Simulation summary

DFT (r2SCAN) predicts that AuSrSi [P-6m2, no. 187] (remark: doubtful) has a density of states within about 0.4 eV of the Fermi energy of 0.485 states/eV per atom. hybrid DFT (HSE06) predicts that In substituting for Pd in Hf3Pd3Zn2 [P63/mcm] (1 in 12) has a density of states within about 0.4 eV of the Fermi energy of 0.453 states/eV per atom. DFT (r2SCAN) gives the (11-20) facet of Zn2TlRbSb2 [P-3m1, no. 164] (6.8 Å film) a computed energy gap of 0.77 eV. optB86b-vdW predicts that the (001) surface of SnS [P4/nmm] (17.2 Å film) (remark: doubtful: it includes the strain energy of another functional's geometry) has a surface energy of 0.28 J/m2. PET-OMAD-S (machine-learned potential) gives Ag2Si4BiAs5 [P1, no. 1] a G_H of 24.64 GPa, a VRH Young's modulus of 65.10 GPa, a highest zone-center phonon frequency of the computed cell of 398.9 1/cm, a ΔH_mix relative to AgSi2As3 (Cc) and AgSi2Bi3 (Cc) of 17.51 meV per atom, a polycrystalline Poisson's ratio ν (Hill average) of 0.321 and a polycrystalline longitudinal sound velocity of 4.156 km s⁻¹. BEEF-vdW gives Sn4VS5Se5 [P3m1, no. 156] a density of states within about 0.4 eV of the Fermi energy of 0.302 states/eV per atom, a spin polarisation of the electronic states near the Fermi level of 58.03 % and a maximum spin magnetic moment on a single atom of 1.548 μB. r2SCAN+SOC predicts that the (10-11) facet of Mo4W8V [R-3m, no. 166] (11.4 Å film) has a density of states within about 0.2 eV of the Fermi energy of 0.634 states/eV per atom. WC gives iron at the manganese position (FeMn) in MnMgC2O6 [R-3, no. 148] (1 in 4) a computed largest gap near E_F of 1.210 eV and a computed HOMO-LUMO energy gap ΔE_HL of 0.000 eV. DFT (r2SCAN) predicts that a (001) film of Y6Ru5Ag (about 7 Å thick ({110} on the underlying cubic axes), with Rh for the outermost Ru) (remark: doubtful) has a density of states within about 0.2 eV of the Fermi energy of 0.604 states/eV per atom. DFT (r2SCAN) gives B substituting for N (site 1 of 5) in Hf3TiN4 [C2/m] (1 in 24) a unit-cell parameter a of 10.02 Å, a unit-cell parameter b of 4.487 Å, a c-axis lattice parameter of 8.957 Å, an average distance from the dopant site to its 6 nearest neighbors of 2.214 Å and a change in cell volume per atom of 0.784 %. DFT (r2SCAN) gives a neutral antimony monovacancy (VSb) (8-fold site) in LaMgSb2 [P4/nmm, no. 129] (64-atom cell) an average outward movement of the atoms coordinating the defect site of -0.009 Å and a maximum host-atom displacement of 0.070 Å. r2SCAN+rVV10 predicts that arsenic at the niobium position (AsNb) in anti-NiAs-type NbN (1 in 24) has a density of states within about 0.4 eV of the Fermi energy of 0.199 states/eV per atom.